| compound | symmetry | system | functional | remark | result |
|---|---|---|---|---|---|
| Ru | P63/mmc, #194 | unsupported 2.99-nm-thick nanosheet with (0001) faces, made, 14-layer slab at 300 K, current in the [11-20] direction | RPBE on rescaled r2SCAN geometries | not checked against measurements | ballistic conductance per width 57.6 G₀/nm; ballistic conductance per cross-sectional area 1.48 ×10¹⁵ S/m²; ratio to the bulk's ballistic conductance per area 1.03; ratio to the bulk's conductivity (at the same constant relaxation time) 0.920 |
| amorphous In-Ga-Zn-O (In:Ga:Zn = 2:3:1) | - | Ga atom (neighbours O at 1.81, 1.82, 1.86 and 2.00 Å; nearest metal Ga at 3.14 Å; 2.42 Å from the defect) at interstitial H (charge +1; as a hydroxyl; nearest metals Ga at 2.4 Å, Zn at 2.8 Å, In at 2.8 Å, In at 3.4 Å and In at 3.5 Å) | r2SCAN ΔSCF | not checked against measurements; a learned potential made the glass; without the cell's charged background, about 0.2 eV higher per unit of positive charge | core-level Ga 2p binding-energy shift (relative to its element's mean in the defect-free film) 0.51 eV |
| the reaction CH3C(CH3)OH* → CH3C(CH3)O* + H* on Ir(111) | - | - | optB88-vdW//rev-vdW-DF2 | the same calculation in rev-vdW-DF2 missed its lab check | activation barrier from the adsorbed reactant 0.72 eV |
| InGaZnO4 (amorphous) | - | Ga atom (bonded to 5 O; 3.60 Å from the defect) at an O vacancy (charge 0; the missing O was bonded to 2 In, 1 Ga and 1 Zn; nearest metals In at 2.1 Å, Zn at 2.2 Å, In at 2.3 Å, Ga at 2.4 Å and Zn at 3.3 Å) | HSE06 on r2SCAN geometries | such values missed their lab check; a learned potential made the glass | quadrupole coupling C_Q of ⁷¹Ga -17.0 MHz |
| wurtzite Al0.67Sc0.33N with Zn on 8.33% of the cation sites and O on 8.33% of the anion sites | - | stress-free, Al28Sc16Zn4N44O4 SQS supercell, one configuration | HSE06 | the same calculation in r2SCAN+rVV10 missed its lab check | optical permittivity perpendicular to c 4.72; optical permittivity along c 4.97 |
| lithium–boron neutral-atom pair in isolation | - | unrestricted formalism, lowest electronic state obtained | scalar-relativistic r2SCAN | - | expectation value of S² (0.05 Å apart) 2.01; expectation value of S² (0.07 Å apart) 2.01; expectation value of S² (0.1 Å apart) 2.01; expectation value of S² (0.125 Å apart) 2.01; expectation value of S² (0.15 Å apart) 2.01; expectation value of S² (0.2 Å apart) 2.01 |
| gaseous AgS⁺ | - | triplet, cation of: silver monosulfide | r2SCAN-D4//ωB97X-D3(BJ) | the singlet is spin-contaminated, so the true gap is probably about twice this | electronic energy of the singlet relative to the triplet 0.35 eV |
| cyclo[C(CH3)CH2CH2CH2CH2CH2] adsorbed on Mo(110) | - | - | rev-vdW-DF2 | this method missed its lab check | formation energy (against CH4(g) and H2(g)) 4.25 eV |
| alpha-quartz O2Si | P3221, #154 | vanadium incorporated on the silicon sublattice, most stable geometry for each charge state | r2SCAN | not checked against measurements | relaxation volume (charge +1, Fermi level at the valence band top) 4.4 Å³; relaxation volume (charge +1, Fermi level at the conduction band bottom) 19.4 Å³; slope of the formation energy with tensile biaxial strain in the (001) plane (charge +1, Fermi level at the valence band top) -10 meV/%; slope of the formation energy with tensile strain under uniaxial stress along [100] (charge +1, Fermi level at the valence band top, minimum over orientations) -9 meV/%; slope of the formation energy with tensile strain under uniaxial stress along [100] (charge +1, Fermi level at the valence band top, maximum over orientations) 5 meV/% |
| stack of SiO2 on diamond(111) | - | interface number 2 | r2SCAN | one small model of the interface; the same calculation in HSE06 missed its lab check | valence band offset (VBM of diamond less that of amorphous SiO2) 3.08 eV; conduction band offset (CBM of amorphous SiO2 less that of diamond) -1.07 eV |
| formation of CH3COOH and Ge(SiH3)(OSiH3)3 from CH3C(O)OOH and Ge(SiH3)2(OSiH3)2 in aqueous solution | - | purely implicit solvation in pure water, undissociated molecules at 1 M | PBE0-D3(BJ)/SMD//B3LYP-D4 | checked against only a few measurements | Gibbs energy of reaction at 25 °C -435.2 kJ/mol |
| antimony–osmium neutral-atom pair in isolation | - | CM-frame energies, classical scattering off the repulsive wall of the lowest electronic state found | scalar-relativistic LDA | not checked against measurements | momentum-transfer cross section (at 100 eV) 5.56 Å²; momentum-transfer cross section (at 300 eV) 3.68 Å²; momentum-transfer cross section (at 1000 eV) 2.13 Å²; momentum-transfer cross section (at 3000 eV) 1.20 Å² |
| cyclo[CH(SiCl)CHCHCHCH] adsorbate on PtSi(011) with Si termination (axes b < a < c) | - | - | rev-vdW-DF2 | - | shortest bond from adsorbate Si to surface Pt 2.46 Å; shortest bond from adsorbate Si to surface Si 2.47 Å; shortest bond from adsorbate C to surface Si 1.95 Å; Cl-Si bond length within the adsorbate 2.11 Å; Si-C bond length within the adsorbate 1.98 Å; longest C-C bond length within the adsorbate 1.57 Å |
| substitutional As on Si sites at the (114)[1-10] symmetric tilt grain boundary of C11b-MoSi2 | - | solute on the Si site 3.0 Å away from the interface plane, boundary area of 0.81 nm² per solute atom | r2SCAN | not checked against measurements | segregation energy from a substitutional site in bulk MoSi2 (negative if bound) -0.10 eV |
| HfO4Zr | Pc, #7 | magnesium incorporated on the hafnium sublattice complexed with nitrogen incorporated on the oxygen sublattice, polar orthorhombic phase, Hf and Zr in alternate (001) planes, charge +3, on the O site with 2 Hf at 2.04 to 2.13 Å and 1 Zr at 2.17 Å, atom: Mg with 6 O at 1.90 to 2.24 Å and 1 N at 2.44 Å, part of the defect | HSE06 ΔSCF on r2SCAN geometries | such values missed their lab check, which had only other elements; the frozen core may make Mg's shifts 10 to 20% too large | core-level Mg 2p binding-energy shift (relative to Mg on Hf's site at charge -2) 0.68 eV |
| pristine Al(111) | - | band of the Al-Cl stretch of Cl bonded to Al (one mode per cell) at the reacting site after the step HfCl4 → HfCl3* + Cl*, 1.1 nm² surface cell | rev-vdW-DF2 | not checked against measurements; the product may have lower forms | infrared intensity (per cell, field normal to the surface) 13 km/mol |